DFT results

Crystal; Space group; Theory; Remark; Result; experiment
TlAu3Se2; C2/m; PBEsol; -; calculated minimum vertical gap between the valence and conduction bands 0.66 eV; -
EuZr(BO3)2; P21/m; r²SCAN; the magnetic order is undecided; net magnetization 0.7 μB/atom; -
CrBeB; P-62m; PBE; -; "mass per unit volume 4.97 g/cc; energy of cohesion 5.07 eV/atom; density of states at the Fermi level 0.62 per eV per atom"; -
CoSbSe; P2/m; r²SCAN; the magnetic order is undecided; "maximum local magnetic moment 0.29 μB; spontaneous magnetization 0.04 T; absolute value of the spin polarization at EF 14 %; FM stabilisation energy against the most favourable competing order 4 meV per magnetic atom"; -
Zr8Ti; P-62m; r²SCAN; -; E_form 0.0 eV/atom; -
GdCoIr2B2; Cmmm; r²SCAN; metallic, and in good metals electrons carry most of the heat; "Debye average elastic wave velocity (vm) 3.57 km s⁻¹; maximum sound velocity over all directions 5.84 km s⁻¹; speed of the slowest acoustic mode in its slowest direction 2.88 km s⁻¹; polycrystalline acoustic impedance 77.0 MRayl; Cahill minimum thermal conductivity κ_min at room temperature 1.08 W/(m·K)"; -
potassium tetrafluoroborate; I41/a; r²SCAN0; -; E_form -3.3 eV/atom; KBF4 (Pnma): formation enthalpy -3.26 eV/atom (single crystal, 298 K, reaction calorimetry)
calcium imide; Pnma; r²SCAN; -; E_form -0.9 eV/atom; -
Tl2TiO3; Cmcm; PBE; -; net magnetization 0.0 μB/atom; -
Sr2RuO3Br; Pmc21; r²SCAN+rVV10; the magnetic order is undecided; "maximum local magnetic moment 0.58 μB; spontaneous magnetization 0.10 T; absolute value of the spin polarization at EF 100 %; FM stabilisation energy against the most favourable competing order 0.0 meV per magnetic atom"; -
PaHf2O6; P42/mnm; PBE; -; E_form -3.4 eV/atom; -
Sr4N2BrF; R-3m; r²SCAN; -; net magnetization 0.0 μB/atom; -